Computed values

With DFT-r2SCAN, we obtain for Ag4HgGe2S7 (Cc) a root-mean-square displacement of Ag along one axis at 298 K of 0.201 Å, a root-mean-square displacement of Hg along one axis at 298 K of 0.199 Å, a root-mean-square displacement of Ge along one axis at 298 K of 0.110 Å and a root-mean-square displacement of S along one axis at 298 K of 0.137 Å.
Calculations on AlCdCuS3 (Cm, monoclinic) with DFT-r2SCAN yield a root-mean-square displacement of Cu along one axis at 298 K of 0.132 Å, a root-mean-square displacement of Cd along one axis at 298 K of 0.120 Å, a root-mean-square displacement of Al along one axis at 298 K of 0.094 Å and a root-mean-square displacement of S along one axis at 298 K of 0.098 Å.
With r²SCAN+rVV10, we obtain for AlIn2AsSe3 (Cm, monoclinic) a root-mean-square displacement of In along one axis at 298 K of 0.119 Å, a root-mean-square displacement of Al along one axis at 298 K of 0.109 Å, a root-mean-square displacement of As along one axis at 298 K of 0.103 Å and a root-mean-square displacement of Se along one axis at 298 K of 0.122 Å.
Calculations on Ga2InSb3 (Cc, monoclinic) with r²SCAN+rVV10 yield a root-mean-square displacement of In along one axis at 298 K of 0.117 Å, a root-mean-square displacement of Ga along one axis at 298 K of 0.110 Å and a root-mean-square displacement of Sb along one axis at 298 K of 0.103 Å.
With r²SCAN+U, we obtain for VAlInF6 (P312, trigonal) a root-mean-square displacement of In along one axis at 298 K of 0.175 Å, a root-mean-square displacement of Al along one axis at 298 K of 0.115 Å, a root-mean-square displacement of V along one axis at 298 K of 0.116 Å and a root-mean-square displacement of F along one axis at 298 K of 0.142 Å.
With r²SCAN+rVV10, we obtain for AlGaSe3 (Cc, monoclinic) a root-mean-square displacement of Ga along one axis at 298 K of 0.104 Å, a root-mean-square displacement of Al along one axis at 298 K of 0.102 Å and a root-mean-square displacement of Se along one axis at 298 K of 0.105 Å.
Calculations on SrNi2TeO6 (R3) with r²SCAN+U yield a root-mean-square displacement of Sr along one axis at 298 K of 0.083 Å, a root-mean-square displacement of Ni along one axis at 298 K of 0.072 Å, a root-mean-square displacement of Te along one axis at 298 K of 0.056 Å and a root-mean-square displacement of O along one axis at 298 K of 0.081 Å.
Calculations on Au2CaF8 (I422, tetragonal) with DFT-r2SCAN yield a root-mean-square displacement of Ca along one axis at 298 K of 0.105 Å, a root-mean-square displacement of Au along one axis at 298 K of 0.099 Å and a root-mean-square displacement of F along one axis at 298 K of 0.133 Å.